Computed values

r2SCAN with spin–orbit coupling gives ZrGeTeSe3 (Cmc21, orthorhombic) an energy separation of the spin-split valence bands of 0.00 meV, a VB spin-splitting coefficient α of 0.06 eV Å and a conduction-electron spin splitting of 0.00 meV.
r2SCAN with spin–orbit coupling gives MgI2·8H2O (Cmce, orthorhombic) an energy separation of the spin-split valence bands of 0.00 meV, a VB spin-splitting coefficient α of 0.00 eV Å, a conduction-electron spin splitting of 0.00 meV and a spin-splitting coefficient αCB of 0.00 eV Å.
r2SCAN with spin–orbit coupling gives CsLiHg2Cl6 (R-3, rhombohedral) an energy separation of the spin-split valence bands of 0.00 meV, a VB spin-splitting coefficient α of 0.00 eV Å, a conduction-electron spin splitting of 0.00 meV and a spin-splitting coefficient αCB of 0.00 eV Å.
r2SCAN with spin–orbit coupling gives Cs2BiInBr6 (P21/c, monoclinic) an energy separation of the spin-split valence bands of 0.00 meV, a VB spin-splitting coefficient α of 0.00 eV Å, a conduction-electron spin splitting of 0.00 meV and a spin-splitting coefficient αCB of 0.00 eV Å.
r2SCAN with spin–orbit coupling predicts that MgBeO2 (Pna21, orthorhombic) has an energy separation of the spin-split valence bands of 0.00 meV and a conduction-electron spin splitting of 0.00 meV.
r2SCAN with spin–orbit coupling gives Lu(ClO4)3·3H2O (P-1, triclinic) an energy separation of the spin-split valence bands of 0.00 meV, a VB spin-splitting coefficient α of 0.00 eV Å, a conduction-electron spin splitting of 0.00 meV and a spin-splitting coefficient αCB of 0.00 eV Å.
r2SCAN with spin–orbit coupling predicts that TlBi3F10 (Fm-3m, cubic) has an energy separation of the spin-split valence bands of 0.00 meV, a VB spin-splitting coefficient α of 0.00 eV Å, a conduction-electron spin splitting of 0.00 meV and a spin-splitting coefficient αCB of 0.00 eV Å.
r2SCAN with spin–orbit coupling gives Ag4CdSi2S7 (Cc, monoclinic) an energy separation of the spin-split valence bands of 4 meV and a conduction-electron spin splitting of 0.00 meV.
r2SCAN with spin–orbit coupling gives TeSe4 (Cc, monoclinic) an energy separation of the spin-split valence bands of 68 meV, a VB spin-splitting coefficient α of 0.46 eV Å and a conduction-electron spin splitting of 88 meV.
r2SCAN with spin–orbit coupling gives Cs2CaCl4 (I4/mmm, tetragonal) an energy separation of the spin-split valence bands of 0.00 meV, a VB spin-splitting coefficient α of 0.00 eV Å, a conduction-electron spin splitting of 0.00 meV and a spin-splitting coefficient αCB of 0.00 eV Å.
r2SCAN with spin–orbit coupling predicts that La11Y5O24 (C2, monoclinic) has an energy separation of the spin-split valence bands of 0.00 meV and a conduction-electron spin splitting of 0.00 meV.
r2SCAN with spin–orbit coupling gives SrMgBr4 (P2/m, monoclinic) an energy separation of the spin-split valence bands of 0.00 meV, a VB spin-splitting coefficient α of 0.00 eV Å, a conduction-electron spin splitting of 0.00 meV and a spin-splitting coefficient αCB of 0.00 eV Å.
r2SCAN with spin–orbit coupling predicts that CaCeAg2Br8 (P2/m, monoclinic) has an energy separation of the spin-split valence bands of 0.00 meV, a VB spin-splitting coefficient α of 0.00 eV Å, a conduction-electron spin splitting of 0.00 meV and a spin-splitting coefficient αCB of 0.00 eV Å.
r2SCAN with spin–orbit coupling predicts that C11H11NO5 (P-1, triclinic) has an energy separation of the spin-split valence bands of 0.00 meV, a VB spin-splitting coefficient α of 0.00 eV Å, a conduction-electron spin splitting of 0.00 meV and a spin-splitting coefficient αCB of 0.00 eV Å.
r2SCAN with spin–orbit coupling gives CsRbZnSn (P21/m) an energy separation of the spin-split valence bands of 0.00 meV, a VB spin-splitting coefficient α of 0.00 eV Å, a conduction-electron spin splitting of 0.00 meV and a spin-splitting coefficient αCB of 0.00 eV Å.
r2SCAN with spin–orbit coupling gives Rb2CuVSe4 (Fddd, orthorhombic) an energy separation of the spin-split valence bands of 0.00 meV, a VB spin-splitting coefficient α of 0.00 eV Å, a conduction-electron spin splitting of 0.00 meV and a spin-splitting coefficient αCB of 0.00 eV Å.